CuHfF7 (P21) / r2SCAN+rVV10 / formation energy with respect to competing phases: 46 meV per atom
SrSc39O5N35 (P4/m) / r²SCAN / net magnetic moment μ: 0.00 μ_B/atom
Ba4AcIn2SnO10 (P4/mmm) / r²SCAN / net magnetic moment μ: 0.00 μ_B/atom
RaCd2As2 (P-3m1) / r2SCAN+rVV10 / computed bandgap: 0.49 eV
Tl2SrO2 (R-3m) / HSE06 / computed bandgap: 2.41 eV
Ba2AlNbO6 (R-3m) / r²SCAN / net magnetic moment μ: 0.00 μ_B/atom
Ba2LaReO6 (P-1) / r²SCAN / mean atomic volume: 15.8 Å3/atom
spinel Na2MoO4 / r2SCAN+U+rVV10 / K0: 64 GPa
Hf16Ni31HgAl16 (I-4m2) / r²SCAN / volumetric mass density: 9.86 g/cm^3 / formation energy with respect to competing phases: 39 meV per atom / crystal binding energy relative to isolated atoms: 5.35 eV atom⁻¹ / DOS at the Fermi level: 0.67 per eV per atom
CuNb2O6 (I222) / r2SCAN+U / K0: 170 GPa
Ca4AlTaO8(001) (P21/c) / r²SCAN / E_surf: 1.00 J/m2
Co3Zn2Ga3 (C2/m) / r2SCAN+rVV10 / maximum magnetic moment on an individual atom: 1.09 Bohr magnetons / μ_0M_s: 0.00 T / modulus of the electron spin polarization P(EF): 0.00 % / energy gain of the FM state over the most stable alternative spin configuration: -6 meV per magnetic atom
BiInTeO6(2-1-12) (P312) / r2SCAN+rVV10 / E_surf: 1.04 J/m2
Mg3Ni2(10-10) (P-3m1), spin-restricted / r²SCAN / E_vac − EF: 3.38 eV
Zr4Ge4Sb3As(001) (P4mm) / r²SCAN / E_surf: 0.77 J/m2
YNb3O6 (Cmc21) / r²SCAN / enthalpy of formation: -2.98 eV atom⁻¹
hexagonal Ge2Sb2Te5 (P-3m1) / r2SCAN+D4 / enthalpy of formation: -0.07 eV atom⁻¹; vs lab value: formation enthalpy -96.16 kJ/mol (layered tetradymite-like, 298 K, silver-saturated, extrapolated from 455-505 K, EMF of galvanic cells)
Ba3YIn2O4 (P21/m) / r²SCAN / surface energy for the energetically favored orientation and termination: 0.41 J/m2 / Φ (lowest-energy face, lowest-energy termination): 0.94 eV
NaCdP (Pnma) / r²SCAN / mean atomic volume: 20.9 Å3/atom
Sr3ONF (Pnma) / HSE06 / computed min. direct gap: 2.92 eV / computed energy gap including spin-orbit interaction: 2.92 eV / volumetric mass density: 4.73 g/cm^3 / formation energy with respect to competing phases: 12 meV per atom
GdCu2O4 (C2/c) / r²SCAN / mean atomic volume: 11.1 Å3/atom
LiCuAlBS4 (Pc) / r2SCAN, averaged at 300 K, over all directions / avg. mh*: 2.49 mₑ
Re3B (P6322) / r²SCAN / enthalpy of formation: 0.03 eV atom⁻¹
B8 BaO / r2SCAN, without spin-orbit coupling, over all directions / average electron effective mass: 0.58 mₑ; vs lab value: BaO (phase not stated): electron mass 0.86 m_e (500 to 700 K, polaron, Hall mobility)